Simulation summary

When K3La2AsS2 in R-3m is calculated with r2SCAN+rVV10, the formation energy is -1.5 eV/atom.
We ran r2SCAN on HgAu2SnS4 in C2/m and found that its theoretical band gap is 0.1 eV.
When ScHf2TaO8 in Immm is calculated with PBE0, the net magnetic moment is 0.0 μB/atom.
We ran Boltzmann equation in PET-MAD, on a structure that the potential relaxed and DFT didn't on BaSr2Al2O6 in R32 (temperature: 600) and found that its mean width of the phonons, as a share of their frequency, at 600 K by the Boltzmann equation in a learned potential is 11.50 %.